First-principles data

When tetragonal CaLaCo<sub>4</sub>Ge<sub>4</sub> (space group P4/mmm, #123) is calculated with DFT-PBEsol, the elastic constant C<sub>33</sub> is 156.8 GPa, the elastic constant C<sub>44</sub> is 77.81 GPa, the Voigt-Reuss-Hill Poisson ratio ν<sub>VRH</sub> is 0.261, the v<sub>L</sub> (polycrystal) is 5.296 km s⁻¹, the aggregate shear-wave velocity V<sub>S</sub> is 3.013 km s⁻¹ and the Debye temperature Θ<sub>D</sub> from the average sound velocity is 394.9 K.
We ran DFT-PBEsol on rhombohedral PtNiF<sub>2</sub> (space group R-3m, #166) and found that its elastic constant C<sub>33</sub> is 5.75 GPa, its elastic constant C<sub>44</sub> is -0.12 GPa and its largest on-site spin moment is 1.618 μ_B.
We ran DFT-r2SCAN on hexagonal Pd<sub>6</sub>InSb (space group P-6m2, #187) and found that its elastic constant C<sub>33</sub> is 254.9 GPa, its elastic constant C<sub>44</sub> is 24.47 GPa, its Voigt-Reuss-Hill Poisson ratio ν<sub>VRH</sub> is 0.383, its v<sub>L</sub> (polycrystal) is 4.389 km s⁻¹, its aggregate shear-wave velocity V<sub>S</sub> is 1.913 km s⁻¹ and its Debye temperature Θ<sub>D</sub> from the average sound velocity is 255.0 K.
We ran DFT-HSE06 on tetragonal Ti<sub>2</sub>TaGe<sub>2</sub> (space group P4/mbm, #127) and found that its elastic constant C<sub>33</sub> is 217.2 GPa, its elastic constant C<sub>44</sub> is 114.5 GPa, its Voigt-Reuss-Hill Poisson ratio ν<sub>VRH</sub> is 0.252, its v<sub>L</sub> (polycrystal) is 5.867 km s⁻¹, its aggregate shear-wave velocity V<sub>S</sub> is 3.378 km s⁻¹ and its Debye temperature Θ<sub>D</sub> from the average sound velocity is 444.3 K.
We ran DFT-HSE06 on Sr5Pt2Sn (space group I4/mcm) and found that its elastic constant C<sub>33</sub> is 46.34 GPa, its elastic constant C<sub>44</sub> is 18.50 GPa and its Voigt-Reuss-Hill Poisson ratio ν<sub>VRH</sub> is 0.293.
We ran HISS on rhombohedral CaYAsS (space group R3m, #160) and found that its elastic constant C<sub>33</sub> is 117.4 GPa, its elastic constant C<sub>44</sub> is 50.64 GPa, its Voigt-Reuss-Hill Poisson ratio ν<sub>VRH</sub> is 0.214, its v<sub>L</sub> (polycrystal) is 5.679 km s⁻¹, its aggregate shear-wave velocity V<sub>S</sub> is 3.427 km s⁻¹ and its Debye temperature Θ<sub>D</sub> from the average sound velocity is 389.9 K.
We ran DFT-PBEsol on hexagonal LaPdGa (space group P-62m, #189) and found that its elastic constant C<sub>33</sub> is 157.4 GPa, its elastic constant C<sub>44</sub> is 42.40 GPa, its Voigt-Reuss-Hill Poisson ratio ν<sub>VRH</sub> is 0.331, its v<sub>L</sub> (polycrystal) is 4.014 km s⁻¹, its aggregate shear-wave velocity V<sub>S</sub> is 2.018 km s⁻¹ and its Debye temperature Θ<sub>D</sub> from the average sound velocity is 244.6 K.
When hexagonal Ti<sub>4</sub>Cu<sub>3</sub> (space group P6/mmm, #191) is calculated with DFT-PBEsol, the elastic constant C<sub>33</sub> is 220.2 GPa, the elastic constant C<sub>44</sub> is 54.94 GPa, the frequency of the highest optical mode at Γ in the computed cell is 315.6 1/cm, the Voigt-Reuss-Hill Poisson ratio ν<sub>VRH</sub> is 0.327, the v<sub>L</sub> (polycrystal) is 5.764 km s⁻¹ and the aggregate shear-wave velocity V<sub>S</sub> is 2.920 km s⁻¹.
We ran DFT-PBEsol on hexagonal TaFeB<sub>4</sub> (space group P6/mmm, #191) and found that its elastic constant C<sub>33</sub> is 475.4 GPa, its elastic constant C<sub>44</sub> is 204.2 GPa, its Voigt-Reuss-Hill Poisson ratio ν<sub>VRH</sub> is 0.236, its v<sub>L</sub> (polycrystal) is 7.839 km s⁻¹, its aggregate shear-wave velocity V<sub>S</sub> is 4.607 km s⁻¹ and its Debye temperature Θ<sub>D</sub> from the average sound velocity is 761.8 K.
When tetragonal Ta<sub>8</sub>Nb (space group I4/mmm, #139) is calculated with DFT-PBEsol, the elastic constant C<sub>33</sub> is 286.0 GPa, the elastic constant C<sub>44</sub> is 69.25 GPa, the Voigt-Reuss-Hill Poisson ratio ν<sub>VRH</sub> is 0.356, the v<sub>L</sub> (polycrystal) is 4.254 km s⁻¹, the aggregate shear-wave velocity V<sub>S</sub> is 2.013 km s⁻¹ and the Debye temperature Θ<sub>D</sub> from the average sound velocity is 258.9 K.
When tetragonal Ti<sub>2</sub>Nb<sub>2</sub>CN<sub>3</sub> (space group P4/mmm, #123) is calculated with DFT-PBEsol, the elastic constant C<sub>33</sub> is 708.1 GPa, the elastic constant C<sub>44</sub> is 143.4 GPa, the Voigt-Reuss-Hill Poisson ratio ν<sub>VRH</sub> is 0.247, the v<sub>L</sub> (polycrystal) is 9.027 km s⁻¹, the aggregate shear-wave velocity V<sub>S</sub> is 5.230 km s⁻¹ and the Debye temperature Θ<sub>D</sub> from the average sound velocity is 799.8 K.
We ran DFT-PBEsol on trigonal IrCu<sub>3</sub>Al<sub>6</sub> (space group P3m1, #156) and found that its elastic constant C<sub>33</sub> is 313.2 GPa, its elastic constant C<sub>44</sub> is 74.32 GPa, its Voigt-Reuss-Hill Poisson ratio ν<sub>VRH</sub> is 0.238, its v<sub>L</sub> (polycrystal) is 6.223 km s⁻¹, its aggregate shear-wave velocity V<sub>S</sub> is 3.649 km s⁻¹ and its Debye temperature Θ<sub>D</sub> from the average sound velocity is 490.0 K.
When Mg2Sc2Ag3Zn (space group P-4m2) is calculated with DFT-PBEsol, the elastic constant C<sub>33</sub> is 103.5 GPa, the elastic constant C<sub>44</sub> is 55.09 GPa and the Voigt-Reuss-Hill Poisson ratio ν<sub>VRH</sub> is 0.320.
We ran DFT-PBEsol on NbNi2Al3 (space group P4/mmm) and found that its elastic constant C<sub>33</sub> is 217.7 GPa, its elastic constant C<sub>44</sub> is 125.9 GPa, its Voigt-Reuss-Hill Poisson ratio ν<sub>VRH</sub> is 0.282, its v<sub>L</sub> (polycrystal) is 6.775 km s⁻¹, its aggregate shear-wave velocity V<sub>S</sub> is 3.734 km s⁻¹ and its Debye temperature Θ<sub>D</sub> from the average sound velocity is 523.9 K.
When Bi8Te3 (space group R-3m) is calculated with rVV10, the elastic constant C<sub>33</sub> is 41.01 GPa, the elastic constant C<sub>44</sub> is 23.79 GPa and the Voigt-Reuss-Hill Poisson ratio ν<sub>VRH</sub> is 0.275.
We ran DFT-PBEsol on tetragonal SrAuZnSi<sub>2</sub> (space group I-4m2, #119) and found that its elastic constant C<sub>33</sub> is 167.6 GPa, its elastic constant C<sub>44</sub> is 60.11 GPa, its Voigt-Reuss-Hill Poisson ratio ν<sub>VRH</sub> is 0.256, its v<sub>L</sub> (polycrystal) is 4.659 km s⁻¹, its aggregate shear-wave velocity V<sub>S</sub> is 2.667 km s⁻¹ and its Debye temperature Θ<sub>D</sub> from the average sound velocity is 331.9 K.